DFT results

Calculations on O vacancy in the vicinity of the a-SiO2/a-Y2O3 interface (5.6 Å deep in the a-SiO2 layer measured from interface 1, bonded to 2 Si) with HSE (remark: one site in one model; this method missed its lab check) yield an isotropic Si-29 hyperfine coupling of the atom with the most spin (charge state +1) of -1232.4 MHz.

Calculations on Al(C2H5)3 adsorbed at 6.6 I nm⁻² precoverage on the Al-terminated γ-TiAl(110) surface (slab cell with a surface area of 1.37 nm²) with rev-vdW-DF2 (remark: this method missed its lab check on clean surfaces; the surface itself rearranges; an adsorbed state may be short-lived; it may split as it lands; may include a further rebuilding of the surface; it binds differently on the clean surface) yield a change in adsorption energy from the clean surface (positive if weaker) of 0.41 eV.

With r²SCAN, we obtain for an H atom (neighbours In at 1.78 Å (which has 5 O), Zn at 1.86 Å (4 O); nearest O at 2.67 and 2.82 Å) at an O vacancy holding one H (charge -1; as H on metal; the missing O was bonded to 1 In, 1 Ga and 1 Zn; nearest metals Zn at 1.7 Å, In at 2.0 Å, Ga at 2.6 Å, Ga at 3.4 Å and Ga at 3.6 Å) in amorphous InGaZnO4 generated with a cooling rate of 3 K/ps (remark: such values missed their lab check, which had only other elements; a learned potential made the glass; metals trap two of the electrons, and in HSE06 such forms are almost never as stable as charge +1) a quadrupole coupling C_Q of ²H of 0.062 MHz and a field-gradient asymmetry η of 0.19.

Calculations on an N atom (in C9H17HfN2; bonded to 2 C and Hf; accepting an H bond from N; one of 2 alike) of the adsorbed product of the step N-H* + HfCp(NMe2)3 → N-Hf(C5H5)(NMe2)2* + HNMe2 on β-Si3N4(0001) termination carrying 6.0 NH2 + 6.0 NH per nm² (adsorbate coverage of 0.67 per nm²) with PBEsol ΔSCF on r2SCAN+rVV10 geometries (remark: not checked against measurements; the product may have lower forms) yield a core-level N 1s binding-energy shift (relative to N bonded to 2 C and Hf in gaseous HfCp(NMe2)3, a mean over 3 such atoms) of -0.92 eV.

With r2SCAN+rVV10, we obtain for the reaction H(g) → H(surface) on initially clean ZrN(100) after adsorption of 4.8 H atoms per nm² (0.84 nm² slab cell) (remark: not checked against measurements; a rebuilt layer, which a real surface needn't reach) a mean reaction energy (from zero up to this coverage) of -2.48 eV.

With RPBE//rev-vdW-DF2, we obtain for SiFCH3(ads) → CH3(ads) + SiF(ads) on HfSi(210) (Si termination, cell axes b < c < a) an activation barrier from the adsorbed reactant of 1.38 eV.

With harmonic transition-state theory on RPBE//rev-vdW-DF2, we obtain for the decomposition of adsorbed Mo(PF3)4 to adsorbed Mo(PF3)3 and PF3 over the Mo/N-terminated (001) surface of β-Mo2N a log10 of the forward rate constant in s⁻¹ (200 °C) of 10.5, a log10 of the forward rate constant in s⁻¹ (300 °C) of 10.9, a log10 of the forward rate constant in s⁻¹ (400 °C) of 11.3 and a log10 of the backward rate constant in s⁻¹ (300 °C, per site at unit coverages) of 7.5.

With r2SCAN+rVV10, we obtain for Nd-substituted polar orthorhombic ZrO2 with Nd on 6.25% of cation sites and 1.56% of the O sites vacant to compensate it (ε = -2% (biaxial), (001) film, Zr30Nd2O63 SQS supercell, uniform P reversal along the tetragonal-mediated path) (remark: this method missed its lab check; real films switch at far lower fields) an intrinsic coercive field from the path's steepest slope (forward) of 8.4 MV/cm and an intrinsic coercive field from the path's steepest slope (backward) of 3.8 MV/cm.

Calculations on a Ti dopant on a Hf site in orthorhombic HfO2 (space group Pca21) (charge +1, spin 1/2, about C1 symmetry, nucleus: O with 3 Hf at 2.02 to 2.19 Å, 5.06 Å from the atom with the most spin) with r2SCAN on HSE06 geometries (remark: a lower, rearranged state exists; the electron may be partly the host's own) yield a quadrupole coupling eQVzz/h of ¹⁷O of 1.70 MHz and a net spin on the atom (in its Voronoi cell) of 0.022 electrons.

Calculations on C-for-Si substitutional defect at the coincidence heterointerface between C54 TiSi2(001) and Ti-terminated TiN(111) (1 solute per 1.38 nm², 7:19 surface-cell coincidence, twist 4.2°, TiN strain -3.1% and -3.6%, axes set so that a < b < c) with RPBE (remark: the same calculation in r2SCAN missed its lab check; an idealized interface, with no sites tried inside the TiN; the host has moments that may be an artifact; the interface was relaxed in a higher electronic state; the fracture surfaces are metastable; the conductor would break within itself first) yield a Rice-Wang change in the work of separation per solute atom (negative if embrittling) (solute on the TiSi2 fracture surface) of -0.87 eV.

With r²SCAN, we obtain for Re at an interstitial site in orthorhombic Ni2Si (space group Pnma) (remark: not checked against measurements; it pushes an atom of Ni off its site) a solution energy (against bulk Re) of 4.01 eV.

Calculations on a vacancy–W defect pair (V_In–W_In) in c-In2O3 (charge +1, spin 1/2, on the In site with 6 O at a mean 2.18 Å and the In site with 6 O at a mean 2.19 Å, about C1 symmetry, nucleus: In with 6 O at 2.11 to 2.22 Å, 2.16 Å from the atom with the most spin) with r2SCAN on HSE06 geometries (remark: this charge is never the stable one; the isotropic part lacks core polarization) yield an isotropic ¹¹⁵In hyperfine coupling a of -132 MHz and an axial ¹¹⁵In hyperfine coupling b (A∥ = a + 2b) of -2.13 MHz.

Calculations on He trapped at a vacancy of N in MoN (space group Pnma) (He next to 4 Mo and 3 N) with r²SCAN (remark: rough, from a coarse k-mesh) yield a relaxation volume of 3.3 Å³.

With r2SCAN+rVV10, we obtain for the reaction O-H* + AlCl3 → O-AlCl2* + HCl (first ligand exchange) on hydroxylated β-Ga2O3(010) with 5.8 terminal and 5.8 bridging OH/nm² (in-plane supercell area 1.37 nm²) (remark: not checked against measurements) an adsorption energy before reaction (negative if bound) of -2.48 eV, a reaction energy (from the separated reactants to the separated products) of -1.63 eV, a reaction energy (from the separated reactants to the separated products, at the best site found) of -2.47 eV, a reaction energy (from the separated reactants to the adsorbed products, before desorption) of -2.13 eV and a desorption energy of the gaseous product of 0.50 eV.

With r²SCAN, we obtain for substitutional Mo on the Ru sublattice at an anti-phase boundary on (110) in cubic AlRu (space group Pm-3m) (R = 1/2[1-11], after in-plane sliding away from the ideal structure) (remark: not checked against measurements; the reference site may not be converged) a segregation energy (on the site nearest the fault plane, negative if bound) of -0.303 eV.

Calculations on a Si atom (bonded to 1 O at 1.65 Å, 2 Si at 2.32 to 2.35 Å and 1 Sb at 2.63 Å; bonded to the added Sb; 0.6 Å into the Si0.75Ge0.25 from the Si0.75Ge0.25/SiO2 interface at the channel's lower face) at a Si dangling bond (backed by two Ge and one Si) with Sb in place of the Si (charge 0; 0.2 Å into the Si0.75Ge0.25 from the Si0.75Ge0.25/SiO2 interface at the channel's lower face) in a stack of HfO2/SiO2 on Si0.75Ge0.25(001) strained to Si with HSE06 ΔSCF (remark: atoms' shifts narrowly missed their lab check; one small model of the interface; the alloy is an ordered stand-in; the frozen core made Si's shifts 12% too large in test molecules) yield a core-level Si 2p binding-energy shift (relative to the same atom without the defect) of -0.01 eV.

With harmonic transition-state theory on RPBE//rev-vdW-DF2, we obtain for the reaction Ni(EtCp)2* → Ni(cyclo[C(CHCH3)CHCHCHCH])(EtCp)* + H* on Ni/Si-terminated NiSi(111) precovered with 1.3 (EtCp) per nm² (slab cell with a surface area of 1.54 nm²) a log10 of the forward rate constant in s⁻¹ (200 °C) of 7.3, a log10 of the forward rate constant in s⁻¹ (300 °C) of 8.4, a log10 of the forward rate constant in s⁻¹ (400 °C) of 9.3 and a log10 of the backward rate constant in s⁻¹ (300 °C, per site at unit coverages) of 6.6.

With B2GP-PLYP-D3(BJ)//ωB97X-D3(BJ), we obtain for gaseous VH(vinyl)3 (name: hydridotrivinylvanadium) (remark: not checked against measurements) a vertical ionization energy of 6.53 eV, an adiabatic ionization energy (the cation is rearranged) of 4.30 eV, a vertical electron affinity of 0.36 eV, an adiabatic electron affinity (the anion is rearranged) of 1.78 eV and an anion vertical detachment energy (the anion is rearranged) of 2.32 eV.

Calculations on C diffusion along the Σ17 (410)[001] symmetric tilt grain boundary in fcc Cu with GGA-PBEsol (remark: the same calculation in r2SCAN missed its lab check) yield an energy of the substitutional C above the most stable state of C there of 0.74 eV and an energy of the interstitial C above the most stable state of C there of 0.00 eV.

With optB88-vdW//rev-vdW-DF2, we obtain for the step HCOOH* → HCOO* + H* on DMBD-precovered Ru(0001) (1.3 DMBD/nm²) (1.59 nm² cell, dmbd: 2,3-dimethylbutadiene) (remark: the same calculation in rev-vdW-DF2 missed its lab check on clean surfaces' barriers) an activation barrier from the adsorbed reactant of 0.15 eV and a reverse activation barrier from the separately adsorbed products of 1.30 eV.

With RPBE on rescaled r2SCAN geometries, we obtain for one oxygen atom introduced into the amorphous Ru50Zr50 structure (most favorable site in a single supercell, 2.09, 2.14, 2.16 and 2.17 Å from nearby Zr atoms, zero-point energy not included) (remark: not checked against measurements; a most stable site has a host atom moved to another place, and a lower one may have been missed; a learned potential made the glass) a solution energy at the most stable site (per atom, from triplet O2 gas) of -4.53 eV.

Calculations on the reaction TiCpCl3(g) + 2 SiHCl3(g) + 2 H2(g) → TiSi(s) + SiCl4(g) + CpH(g) + 5 HCl(g) with rev-vdW-DF2 (remark: this method missed its lab check, putting depositions too far uphill) yield an electronic reaction energy of 4.78 eV, a reaction free energy with each gas at 1 bar (200 °C) of 3.52 eV, a reaction free energy with each gas at 1 bar (300 °C) of 3.26 eV and a reaction free energy with each gas at 1 bar (400 °C) of 3.00 eV.

With DD-PBE0 on HSE06 geometries, we obtain for a Cu dopant on an Y site in cubic Y2O3 (space group Ia-3) (charge +2, spin 1, on the Y site with 6 O at a mean 2.28 Å, about C1 symmetry, nucleus: Y with 6 O at 2.18 to 2.36 Å, 2.27 Å from the atom with the most spin) (remark: a lower, rearranged state exists) a net spin on the atom (in its Voronoi cell) of -0.011 electrons.

Calculations on an H atom (of a hydroxyl; nearest O at 1.001 and 2.83 Å; its O has Ga at 1.86 Å (which has 4 O), In at 2.11 Å (6 O)) at interstitial H (charge -1; as a hydroxyl; nearest metals Ga at 2.2 Å, Ga at 2.3 Å, In at 2.7 Å, Ga at 3.3 Å and Ga at 3.6 Å) in amorphous In-Ga mixed oxide with a molar In-to-Ga ratio of 1:5 with HSE06 on r2SCAN geometries (remark: such values missed their lab check, which had only other elements; a learned potential made the glass; the structure isn't a minimum in HSE06; it may ionize in a larger cell; metals trap two of the electrons, and in HSE06 such forms are almost never as stable as charge +1) yield a quadrupole coupling C_Q of ²H of 0.210 MHz and a field-gradient asymmetry η of 0.08.